In3AlAs4 (Pmm2)
functional: HISS
atomic volume: 26.4 Å³/atom

Li3YAs2 (P-3m1)
functional: PET-OMat-S (machine-learned potential)
remark: without LO-TO splitting
highest-frequency Γ mode without LO–TO splitting: 437 cm⁻¹